Computed values

Ti₃GeN [Cmcm, orthorhombic] was studied in hybrid DFT (HSE06), where its density of states within about 0.4 eV of the Fermi level equals 0.385 states/eV per atom.

Within DFT-PBEsol, Ti₂Co₃Ir₃ [R3̄m, rhombohedral] (1 + 1 superlattice) is found to have a density of states within about 0.4 eV of the Fermi level of 1.113 states/eV per atom, a shear modulus (Hill average) of 149.6 GPa, a Young's modulus (Hill average) of 380.9 GPa, a Poisson's ratio (Hill average) of 0.273, a longitudinal speed of sound in a polycrystal of 5.892 km/s and a transverse speed of sound in a polycrystal of 3.290 km/s.

Within DFT-PBEsol, Ti2Cu5Ni5 [Pmmm] (1 + 1 superlattice) is found to have a density of states within about 0.4 eV of the Fermi level of 0.568 states/eV per atom, a shear modulus (Hill average) of 78.93 GPa, a Young's modulus (Hill average) of 207.9 GPa, a Poisson's ratio (Hill average) of 0.317, a longitudinal speed of sound in a polycrystal of 5.876 km/s and a transverse speed of sound in a polycrystal of 3.042 km/s.

HfTiCr₄ [Pmma, orthorhombic] (2 + 2 superlattice) was studied in DFT-PBEsol, where its density of states within about 0.4 eV of the Fermi level equals 0.699 states/eV per atom, its shear modulus (Hill average) equals 72.50 GPa, its Young's modulus (Hill average) equals 194.9 GPa, its Poisson's ratio (Hill average) equals 0.344, its longitudinal speed of sound in a polycrystal equals 5.890 km/s and its transverse speed of sound in a polycrystal equals 2.870 km/s.

purple plague (AuAl₂) [Fm3̄m, cubic] was studied in DFT (r2SCAN), where its density of states within about 0.4 eV of the Fermi level equals 0.288 states/eV per atom.

Ni₂GaSiGe₂ [P1, triclinic] was studied in HISS, where its density of states within about 0.4 eV of the Fermi level equals 0.181 states/eV per atom.

TaFeNi₂ [P4/mmm, tetragonal] was studied in DFT (LDA), where its density of states within about 0.4 eV of the Fermi level equals 0.924 states/eV per atom, its spin polarisation near the Fermi level equals -21.68 %, its largest spin moment on one atom equals 0.418 μB, its magnetocrystalline anisotropy (positive for an easy axis) equals 0.006 meV/atom, its magnetocrystalline anisotropy per volume (positive for an easy axis) equals 0.090 MJ/m³ and its orbital moment of the most magnetic element equals 0.026 μB.

NbMoAs₄ [P2/c, monoclinic] (2 + 2 superlattice) was studied in DFT (r2SCAN), where its density of states within about 0.4 eV of the Fermi level equals 0.355 states/eV per atom.